Calculated properties

compound	system	method	remark	result
amorphous 5:1:3 indium-gallium-zinc oxide	In atom (with a share of the trapped electrons; neighbours O at 2.11, 2.20, 2.20, 2.22 and 2.49 Å; nearest metal In at 2.84 Å; 2.12 Å from the defect) at an O vacancy (charge 0; the missing O was bonded to 3 In and 1 Ga; nearest metals In at 2.0 Å, In at 2.1 Å, In at 2.3 Å, Ga at 2.6 Å and In at 3.5 Å)	r2SCAN	not checked against measurements; a learned potential made the glass; it may ionize in a larger cell; with the core hole its sign may differ	In 1s XPS binding energy shift (initial-state approximation) referenced to the mean of all In sites in the defect-free film 0.20 eV; initial-state chemical shift of the In 1s XPS binding energy from the same atom's defect-free value 0.04 eV
amorphous In-Ga-Zn oxide (In:Ga:Zn = 2:1:1)	In atom (bonded to 6 O; 3.49 Å from the defect) at interstitial H (charge +1; as a hydroxyl; nearest metals Zn at 2.4 Å, Ga at 2.5 Å, In at 2.7 Å, Zn at 2.8 Å and Ga at 3.1 Å)	r2SCAN	not checked against measurements; a learned potential made the glass; without the cell's charged background, about 0.2 eV higher per unit of positive charge; with the core hole its sign may differ	In 1s XPS binding energy shift (initial-state approximation) referenced to the mean of all In sites in the defect-free film -0.17 eV; initial-state chemical shift of the In 1s XPS binding energy from the same atom's defect-free value 0.05 eV
a-InGaO (In:Ga = 2:1)	In atom (bonded to 6 O; 3.32 Å from the defect) at an O vacancy holding one H (charge +1; as H on metal; the missing O was bonded to 1 In and 2 Ga; nearest metals Ga at 2.1 Å, Ga at 2.5 Å, In at 3.1 Å, Ga at 3.2 Å and Ga at 3.6 Å)	r2SCAN	not checked against measurements; a learned potential made the glass; without the cell's charged background, about 0.2 eV higher per unit of positive charge; with the core hole its sign may differ	In 1s XPS binding energy shift (initial-state approximation) referenced to the mean of all In sites in the defect-free film 0.41 eV; initial-state chemical shift of the In 1s XPS binding energy from the same atom's defect-free value 0.28 eV
InGaZnO4 in a low-density amorphous state at 5.53 g/cm³	In atom (bonded to 5 O; 2.81 Å from the defect) at an O vacancy holding one H (charge -1; as H on metal; the missing O was bonded to 3 In and 1 Ga; nearest metals Zn at 1.4 Å, In at 1.8 Å, In at 2.3 Å, Ga at 3.0 Å and Ga at 3.5 Å)	r2SCAN	not checked against measurements; a learned potential made the glass; metals trap two of the electrons, and in HSE06 such forms are almost never as stable as charge +1; includes a lasting rearrangement of the glass; without the cell's charged background, about 0.2 eV higher per unit of positive charge; with the core hole its sign may differ	In 1s XPS binding energy shift (initial-state approximation) referenced to the mean of all In sites in the defect-free film 0.06 eV; initial-state chemical shift of the In 1s XPS binding energy from the same atom's defect-free value -0.06 eV
a-InZnO (In:Zn = 2:1)	In atom (neighbours O at 2.05, 2.08, 2.16, 2.19 and 2.21 Å; nearest metal In at 3.04 Å; 2.76 Å from the defect) at an O vacancy (charge +2; the missing O was bonded to 3 In; nearest metals In at 2.2 Å, In at 2.2 Å, In at 2.8 Å, In at 3.3 Å and In at 3.6 Å)	r2SCAN	not checked against measurements; a learned potential made the glass; includes a lasting rearrangement of the glass; without the cell's charged background, about 0.2 eV higher per unit of positive charge; with the core hole its sign may differ	In 1s XPS binding energy shift (initial-state approximation) referenced to the mean of all In sites in the defect-free film 0.43 eV; initial-state chemical shift of the In 1s XPS binding energy from the same atom's defect-free value 0.57 eV
a-InGaO (In:Ga = 1:2)	In atom (bonded to 5 O; 2.98 Å from the defect) at interstitial H (charge -1; as a hydroxyl; nearest metals In at 2.4 Å, In at 2.7 Å, In at 2.7 Å, In at 2.8 Å and In at 3.0 Å)	r2SCAN	not checked against measurements; a learned potential made the glass; it may ionize in a larger cell; metals trap two of the electrons, and in HSE06 such forms are almost never as stable as charge +1; includes a lasting rearrangement of the glass; without the cell's charged background, about 0.2 eV higher per unit of positive charge; with the core hole its sign may differ	In 1s XPS binding energy shift (initial-state approximation) referenced to the mean of all In sites in the defect-free film -0.07 eV; initial-state chemical shift of the In 1s XPS binding energy from the same atom's defect-free value 0.07 eV
amorphous 1:3:2 indium-gallium-zinc oxide	In atom (with a share of the trapped electrons; neighbours O at 2.20, 2.30 and 2.45 Å; nearest metal Ga at 3.03 Å; 2.65 Å from the defect) at interstitial H (charge -1; as a hydroxyl; nearest metals Zn at 2.4 Å, In at 2.7 Å, In at 2.8 Å, Ga at 2.8 Å and Ga at 3.0 Å)	r2SCAN	not checked against measurements; a learned potential made the glass; it may ionize in a larger cell; metals trap two of the electrons, and in HSE06 such forms are almost never as stable as charge +1; without the cell's charged background, about 0.2 eV higher per unit of positive charge; with the core hole its sign may differ	In 1s XPS binding energy shift (initial-state approximation) referenced to the mean of all In sites in the defect-free film 0.09 eV; initial-state chemical shift of the In 1s XPS binding energy from the same atom's defect-free value 0.08 eV
amorphous 2:1:3 indium-gallium-zinc oxide	In atom (bonded to 5 O; to 6 O without the defect; 2.39 Å from the defect) at an O vacancy (charge 0; the missing O was bonded to 2 In and 2 Zn; nearest metals Zn at 1.6 Å, In at 1.7 Å, In at 2.4 Å, Zn at 2.4 Å and Zn at 3.7 Å)	r2SCAN	not checked against measurements; a learned potential made the glass; with the core hole its sign may differ	In 1s XPS binding energy shift (initial-state approximation) referenced to the mean of all In sites in the defect-free film 0.06 eV; initial-state chemical shift of the In 1s XPS binding energy from the same atom's defect-free value -0.01 eV
amorphous In-Ga-Zn oxide (In:Ga:Zn = 1:1:2)	In atom (bonded to 5 O; 3.32 Å from the defect) at an O vacancy (charge +2; the missing O was bonded to 1 In and 3 Zn; nearest metals Zn at 2.0 Å, Zn at 2.0 Å, Zn at 2.3 Å, In at 2.4 Å and In at 3.3 Å)	r2SCAN	not checked against measurements; a learned potential made the glass; includes a lasting rearrangement of the glass; without the cell's charged background, about 0.2 eV higher per unit of positive charge; with the core hole its sign may differ	In 1s XPS binding energy shift (initial-state approximation) referenced to the mean of all In sites in the defect-free film 0.14 eV; initial-state chemical shift of the In 1s XPS binding energy from the same atom's defect-free value 0.37 eV
a-InZnO (In:Zn = 5:1)	In atom (neighbours O at 2.07, 2.09, 2.11, 2.11 and 2.23 Å; nearest metal Zn at 3.10 Å), defect-free quenched configuration #2	r2SCAN	not checked against measurements; a learned potential made the glass	In 1s XPS binding energy shift (initial-state approximation) referenced to the mean of all In sites in the defect-free film 0.03 eV
amorphous 10:1:1 indium-gallium-zinc oxide	In atom (bonded to 5 O and 1 H; to 5 O without the defect; 2.13 Å from the defect) at an O vacancy holding two H (charge +2; as one H on metal and a hydroxyl; the missing O was bonded to 4 In; nearest metals In at 2.1 Å, In at 2.2 Å, In at 2.3 Å, In at 2.3 Å and In at 3.4 Å)	r2SCAN	not checked against measurements; a learned potential made the glass; without the cell's charged background, about 0.2 eV higher per unit of positive charge; with the core hole its sign may differ	In 1s XPS binding energy shift (initial-state approximation) referenced to the mean of all In sites in the defect-free film 0.53 eV; initial-state chemical shift of the In 1s XPS binding energy from the same atom's defect-free value 0.44 eV
amorphous 4:1:1 indium-gallium-zinc oxide	In atom (bonded to 5 O; to 6 O without the defect; 2.46 Å from the defect) at an O vacancy holding one H (charge -1; as H on metal; the missing O was bonded to 2 In, 1 Ga and 1 Zn; nearest metals Zn at 1.8 Å, In at 1.8 Å, Zn at 2.5 Å, In at 2.7 Å and In at 3.5 Å)	r2SCAN	not checked against measurements; a learned potential made the glass; it may ionize in a larger cell; metals trap two of the electrons, and in HSE06 such forms are almost never as stable as charge +1; without the cell's charged background, about 0.2 eV higher per unit of positive charge; with the core hole its sign may differ	In 1s XPS binding energy shift (initial-state approximation) referenced to the mean of all In sites in the defect-free film -0.18 eV; initial-state chemical shift of the In 1s XPS binding energy from the same atom's defect-free value -0.01 eV
a-InZnO (In:Zn = 1:1)	In atom (neighbours O at 2.11, 2.16, 2.26, 2.30 and 2.38 Å; H at 1.86 Å; nearest metal Zn at 3.18 Å; 1.86 Å from the defect) at an O vacancy holding one H (charge +1; as H on metal; the missing O was bonded to 4 In; nearest metals In at 2.1 Å, In at 2.2 Å, In at 2.8 Å, Zn at 3.2 Å and In at 3.2 Å)	r2SCAN	not checked against measurements; a learned potential made the glass; includes a lasting rearrangement of the glass; without the cell's charged background, about 0.2 eV higher per unit of positive charge; with the core hole its sign may differ	In 1s XPS binding energy shift (initial-state approximation) referenced to the mean of all In sites in the defect-free film 0.06 eV; initial-state chemical shift of the In 1s XPS binding energy from the same atom's defect-free value -0.20 eV
am-In2O3	In atom (bonded to 6 O; 3.99 Å from the defect) at an O vacancy holding one H (charge +1; as H on metal; the missing O was bonded to 4 In; nearest metals In at 1.8 Å, In at 2.6 Å, In at 2.6 Å, In at 3.6 Å and In at 3.6 Å)	r2SCAN	not checked against measurements; a learned potential made the glass; includes a lasting rearrangement of the glass; without the cell's charged background, about 0.2 eV higher per unit of positive charge; with the core hole its sign may differ	In 1s XPS binding energy shift (initial-state approximation) referenced to the mean of all In sites in the defect-free film -0.24 eV; initial-state chemical shift of the In 1s XPS binding energy from the same atom's defect-free value -0.13 eV
amorphous In-Ga-Zn oxide (In:Ga:Zn = 2:3:1)	In atom (bonded to 6 O; 3.87 Å from the defect) at interstitial H (charge -1; as H on metal; nearest metals Ga at 1.8 Å, In at 2.0 Å, Ga at 2.8 Å, Ga at 3.0 Å and Ga at 3.2 Å)	r2SCAN	not checked against measurements; a learned potential made the glass; usually not the lowest form at this charge; without the cell's charged background, about 0.2 eV higher per unit of positive charge; with the core hole its sign may differ	In 1s XPS binding energy shift (initial-state approximation) referenced to the mean of all In sites in the defect-free film -0.41 eV; initial-state chemical shift of the In 1s XPS binding energy from the same atom's defect-free value 0.05 eV
amorphous 3:1:1 indium-gallium-zinc oxide	In atom (bonded to 6 O; 3.78 Å from the defect) at interstitial H (charge -1; as H on metal; nearest metals In at 1.8 Å, Ga at 1.8 Å, In at 3.1 Å, Ga at 3.1 Å and In at 3.4 Å)	r2SCAN	not checked against measurements; a learned potential made the glass; usually not the lowest form at this charge; without the cell's charged background, about 0.2 eV higher per unit of positive charge; with the core hole its sign may differ	In 1s XPS binding energy shift (initial-state approximation) referenced to the mean of all In sites in the defect-free film -0.05 eV; initial-state chemical shift of the In 1s XPS binding energy from the same atom's defect-free value -0.24 eV